formula  symmetry  system  functional  energy required to liberate one N2 molecule [eV per molecule]  first-step weight loss due to N2 release [%]
HgCdP4N8  P-4  species: N2  r2SCAN meta-GGA  0.56  3.4